First-principles data

Within GGA-PBEsol, the band of the O-H stretch of weakly hydrogen-bonded OH bonded to Si (the higher in wavenumber of 2 such; 3 modes per cell) at the reacting site before the step O-H* + MoOCl4 → O-MoOCl3* + HCl on α-cristobalite SiO₂(101) surface with 4.9 single silanol groups per nm² (slab model with a cell area of 1.6 nm²) (remark: not checked against measurements; rough, from few k-points) is found to have an integrated IR absorption intensity per cell, summed over both in-plane polarisations of 1200 km/mol.